DFT results

* cadmium–indium neutral-atom pair in isolation, lowest potential curve found, separated-atom asymptote set to zero: scalar-relativistic LDA (remark: not checked against measurements) interaction energy ΔE_int at 0.8 Å 652.6 eV, interaction energy ΔE_int at 0.9 Å 410.8 eV, interaction energy ΔE_int at 1 Å 266.4 eV, interaction energy ΔE_int at 1.1 Å 175.0 eV, interaction energy ΔE_int at 1.2 Å 114.1 eV, interaction energy ΔE_int at 1.3 Å 73.74 eV
* amorphous oxide with a metal composition of In:Ga:Zn = 1:3:2, Ga atom (neighbours O at 1.89, 1.98, 2.06 and 2.18 Å; H at 1.65 Å; nearest metal Zn at 2.81 Å; 1.65 Å from the defect) at interstitial H (charge -1; as H on metal; nearest metals Ga at 1.6 Å, Zn at 2.0 Å, Ga at 2.6 Å, Ga at 2.9 Å and Ga at 3.0 Å): r²SCAN (remark: such values missed their lab check; a learned potential made the glass; usually not the lowest form at this charge) C_Q(⁷¹Ga) 25.2 MHz, electric-field-gradient (EFG) asymmetry η 0.49
* amorphous WO3 with 4.1 × 10¹⁴ OH/cm² (model of W native oxide), reaction Ru(dmbd)(CO)3 → Ru(dmbd)(CO)2* + CO (Ru(dmbd)(CO)3 = tricarbonyl(2,3-dimethylbutadiene)ruthenium), 1.46 nm² supercell, gas pressure 10 Pa: transition-state theory on r²SCAN+rVV10 (remark: this method missed its lab check on sticking probabilities; a lower path may exist; one patch of a glass that a learned potential made) common logarithm of the net per-site reaction rate in s⁻¹ at 150 °C, competition from other reactions ignored -10.8, common logarithm of the net per-site reaction rate in s⁻¹ at 250 °C, competition from other reactions ignored -8.9, common logarithm of the net per-site reaction rate in s⁻¹ at 350 °C, competition from other reactions ignored -7.6, common logarithm of the net per-site reaction rate in s⁻¹ at 450 °C, competition from other reactions ignored -6.6
* bixbyite indium(III) oxide [Ia-3, cubic], Au_In center, In(S6) site, q = +2, without phonon-carrier scattering: PBEsol (partly with r²SCAN force constants) + T-matrix and Boltzmann transport (remark: the same calculation in r2SCAN missed its lab check on dopants that give free carriers; the defect's scattering is probably a little low) n_defect for a 10% reduction in κL at 300 K 1.1e+20 cm^-3
* a-Si2N2O with NH2, OH and NH surface densities of 1.7, 3.4 and 3.4 nm⁻², band of the symmetric Si-N stretch of NH bonded to two Si (one mode per cell), 1.2 nm² supercell: rev-vdW-DF2 (remark: not checked against measurements; one small patch, and a learned potential made the glass; less sure, as it couples to atoms that were held) IR intensity per cell with the field normal to the surface 9.2 km/mol
* 4H-SiC (P63mc) with N on 1.56% of the Si sites (7.6×10²⁰ cm⁻³), periodic array of neutral dopants, site beside 4 C (quasi-cubic), at the undoped r2SCAN lattice, site symmetry m, no spin-orbit coupling: HSE06 on r²SCAN geometries (remark: not checked against measurements; another form is close in energy, and other methods may prefer it) doping-induced shift of the lowest sublevel of the split conduction band edge (majority spin) -0.074 eV, share of spectral weight held by the lowest level resulting from the splitting of the majority-spin CBM 24 %, 2nd-lowest majority-spin CBM sublevel shift (doped minus undoped) 0.041 eV, spectral weight of the second-lowest level into which the conduction band edge splits (majority spin) 64 %
* W (110), bare, reaction MoF6 → MoF5* + F* at a full inhibitor layer of pyridine (bound by pyridine → C5H4N* + ½ H2; 4.7 per nm²), 1.48 nm² surface unit cell: rev-vdW-DF2//r²SCAN+rVV10 (remark: not checked against measurements; other bonds change too; the inhibitors move aside, over an unknown barrier) E(adsorbed products) − E(separated reactants) -0.61 eV
* amorphous oxide with a metal composition of In:Ga:Zn = 4:2:3, In atom (neighbours O at 2.10, 2.13, 2.14, 2.28 and 2.37 Å; H at 1.91 Å; nearest metal Ga at 3.04 Å; 1.91 Å from the defect) at an O vacancy holding one H (charge -1; as H on metal; the missing O was bonded to 3 In and 1 Zn; nearest metals In at 2.2 Å, In at 2.2 Å, Zn at 2.3 Å, In at 2.3 Å and Ga at 3.2 Å): LAK on r²SCAN geometries (remark: such values missed their lab check, which had only other elements; a learned potential made the glass; it may ionize in a larger cell; metals trap two of the electrons, and in HSE06 such forms are almost never as stable as charge +1) ¹¹⁵In quadrupole coupling C_Q (eQV_zz/h) 183 MHz, electric-field-gradient (EFG) asymmetry η 0.52
* interstitial Al in amorphous Zr2Al2O7, charge q = +3, EF − E_VBM = Eg/2, mean of the per-cell minimum-energy sites: r²SCAN (remark: not checked against measurements; a learned potential made the glass) heat of solution relative to bulk Al -3.40 eV, solution energy referenced to the isolated Al atom -6.98 eV
* decomposition of adsorbed C2H4 to 2 CH2* on tetragonal MoSi2(112) terminated by Si: RPBE//rev-vdW-DF2 activation energy from the adsorbed reactant 1.66 eV, transition-state energy referenced to the vapor-phase reactant 0.95 eV
* dissociation step *RuO(C6H6) → *RuO + *C6H6 on the (0001) facet of Ru: rev-vdW-DF2 (remark: this method missed its lab check) activation energy from the adsorbed reactant 0.27 eV
* amorphous SiO2 surface bearing 4.1 OH groups per nm², reaction O-H* + HfCp2Me2 → O-Hf(C5H5)2Me* + CH4 (HfCp2Me2 = bis(cyclopentadienyl)dimethylhafnium) at a full inhibitor layer of (dimethylamino)trimethylsilane (bound by SiMe3(NMe2) + H* → SiC3H9* + C2H7N; 2.8 per nm²), 1.45 nm² supercell, gas pressure 10 Pa: transition-state theory on ωB97M-V//r²SCAN+rVV10 (remark: not checked against measurements; an upper limit; from a constrained structure, not a true saddle; one patch of a glass that a learned potential made; the final products' energy is unknown; the slab has a lower form; the true top may be higher; with estimated vibrations) common logarithm of the net per-site reaction rate in s⁻¹ at 150 °C, competition from other reactions ignored -20.7, common logarithm of the net per-site reaction rate in s⁻¹ at 250 °C, competition from other reactions ignored -17.1, common logarithm of the net per-site reaction rate in s⁻¹ at 350 °C, competition from other reactions ignored -14.7